Simulation summary

Calculations on an inhibitor layer of trimethoxy(propyl)silane (bound by Si(nPr)(OMe)3 + H* → SiC5H13O2* + CH4O) on amorphous TiO2 with 4.1 OH/nm² (1.46 nm² supercell) with rev-vdW-DF2//r²SCAN+rVV10 (remark: r2SCAN+rVV10 missed its lab check on layers' densities and losses; one patch of a glass that a learned potential made; sensitive to the site) yield a saturation coverage (until sites run out or further molecules gain over 0.8 eV less than the first) of 2.0 molecules per nm².
Calculations on the gas-phase reaction Mo(NEtMe)5 → Mo(NEtMe)4 + NEtMe with a collision-limit estimate on ωB97M-V//PBE0-D3(BJ) (remark: not checked against measurements) yield a log10 of an upper bound on the high-pressure rate constant in s⁻¹ (200 °C) of 8.7, a log10 of an upper bound on the high-pressure rate constant in s⁻¹ (300 °C) of 10.7 and a log10 of an upper bound on the high-pressure rate constant in s⁻¹ (400 °C) of 12.0.
Calculations on the reaction Ru(EtCp)2 → C14H17Ru* + H* (by C-H scission; Ru(EtCp)2 = bis(ethylcyclopentadienyl)ruthenium) on clean (111) surface of copper (10 Pa gas pressure, 0.88 nm² cell) with transition-state theory on optB88-vdW//r²SCAN+rVV10 (remark: r2SCAN+rVV10 missed its lab check on sticking probabilities; assumes that the H is carried off; crowded by its periodic images; with estimated vibrations) yield a log10 of the net rate per site in s⁻¹, ignoring competing reactions (150 °C) of -1.5, a log10 of the net rate per site in s⁻¹, ignoring competing reactions (250 °C) of -0.8, a log10 of the net rate per site in s⁻¹, ignoring competing reactions (350 °C) of -0.7 and a log10 of the net rate per site in s⁻¹, ignoring competing reactions (450 °C) of -0.6.
With r2SCAN, we obtain for a periodically ordered alloy containing 1 Al_Ga per 8 Ga lattice sites in gallium arsenide (GaAs) in #216 (neutral Ga7AlAs8 supercell, space group F-43m, uniaxial tension along [111], all other stress components relaxed) a true tensile stress (at 15% tensile strain) of 13.3 GPa and a true tensile stress (at 17.5% tensile strain) of 12.9 GPa.